Calculated properties

Ce4 Pu1 S10 (I4/m, No. 87) / HSE06 / theoretical smallest direct gap: 1.55 eV
O5 Sc2 Se2 Ti2 (I4/mmm, No. 139) / HSE06 / theoretical smallest direct gap: 1.29 eV / theoretical Eg^SOC: 1.16 eV / theoretical lowest direct bandgap including spin-orbit interaction: 1.16 eV
Au1 Gd1 O1 Se1 (Cmme, No. 67) / HSE06 / theoretical smallest direct gap: 1.44 eV / theoretical Eg^SOC: 1.22 eV
Cl8 Ge3 Tl2 (C2/m, No. 12) / r2SCAN+rVV10 / theoretical smallest direct gap: 2.88 eV / theoretical Eg^SOC: 2.76 eV
BaMnO2 (Pnma) / HSE06 / theoretical smallest direct gap: 2.54 eV
Ge1 I8 Li6 (Fm-3m, No. 225) / HSE06 / theoretical smallest direct gap: 3.64 eV / theoretical Eg^SOC: 3.25 eV / theoretical lowest direct bandgap including spin-orbit interaction: 3.53 eV
Na2 Pb3 S6 Th1 (C2/m, No. 12) / HSE06 / theoretical smallest direct gap: 2.66 eV / theoretical Eg^SOC: 2.27 eV / theoretical lowest direct bandgap including spin-orbit interaction: 2.27 eV
Ag3 Ba1 F6 (Cmmm, No. 65) / HSE06 / theoretical smallest direct gap: 1.42 eV
Li16 N8 O1 Ta2 (R-3, No. 148) / HSE06 / theoretical smallest direct gap: 4.60 eV / theoretical Eg^SOC: 4.50 eV / theoretical lowest direct bandgap including spin-orbit interaction: 4.59 eV
C24H36N2O6 (P-1, No. 2) / HSE06 / theoretical smallest direct gap: 3.75 eV / theoretical Eg^SOC: 3.75 eV
C7H9N3S (P21/c, No. 14) / HSE06 / theoretical smallest direct gap: 4.40 eV / theoretical Eg^SOC: 4.34 eV
Al1 Ba2 O6 Sb1 (Fm-3m, No. 225) / HSE06 / theoretical smallest direct gap: 3.27 eV / theoretical Eg^SOC: 3.26 eV / theoretical lowest direct bandgap including spin-orbit interaction: 3.26 eV
Fr2 Sb3 (Fmmm, No. 69) / HSE06 / theoretical smallest direct gap: 0.70 eV / theoretical Eg^SOC: 0.61 eV / theoretical lowest direct bandgap including spin-orbit interaction: 0.63 eV
Cd1 S2 Zn1 (Pmc21, No. 26) / GW (G0W0@r2SCAN) / theoretical smallest direct gap: 2.88 eV / Z factor at the valence band edge: 0.77 / renormalisation factor Z at the conduction-band minimum: 0.81 / theoretical Eg^SOC: 2.88 eV / theoretical lowest direct bandgap including spin-orbit interaction: 2.88 eV
CsHSeO4 (P21/c) / HSE06 / theoretical smallest direct gap: 5.97 eV / theoretical Eg^SOC: 5.97 eV
O6 P2 Pt1 (Pmna, No. 53) / GW (G0W0@r2SCAN) / theoretical smallest direct gap: 5.71 eV / Z factor at the valence band edge: 0.80 / renormalisation factor Z at the conduction-band minimum: 0.81 / theoretical Eg^SOC: 5.39 eV / theoretical lowest direct bandgap including spin-orbit interaction: 5.46 eV
Se2 Sn1 Sr1 (Cm, No. 8) / HSE06 / theoretical smallest direct gap: 0.70 eV / theoretical Eg^SOC: 0.67 eV / theoretical lowest direct bandgap including spin-orbit interaction: 0.67 eV
Cu1 Na3 O2 (Ibam, No. 72) / r2SCAN / theoretical smallest direct gap: 1.68 eV
Y2Se3 (C2/c) / HSE06 / theoretical smallest direct gap: 2.13 eV / theoretical Eg^SOC: 1.94 eV / theoretical lowest direct bandgap including spin-orbit interaction: 2.12 eV
Al1 Be3 H9 (Cc, No. 9) / HSE06 / theoretical smallest direct gap: 5.41 eV / theoretical Eg^SOC: 5.31 eV
Ca2 Pb1 Sn1 Te4 (P4/mmm, No. 123) / HSE06 / theoretical smallest direct gap: 0.75 eV / theoretical Eg^SOC: 0.00 eV
C24H30F8N2O6 (P-1, No. 2) / r2SCAN+rVV10 / theoretical smallest direct gap: 4.23 eV
yttrium digermanate (P43212, No. 96) / GW (G0W0@r2SCAN) / theoretical smallest direct gap: 6.71 eV / Z factor at the valence band edge: 0.78 / renormalisation factor Z at the conduction-band minimum: 0.84 / theoretical Eg^SOC: 6.70 eV / theoretical lowest direct bandgap including spin-orbit interaction: 6.70 eV
C10H9NO6 (P-1, No. 2) / HSE06 / theoretical smallest direct gap: 4.22 eV / theoretical Eg^SOC: 4.22 eV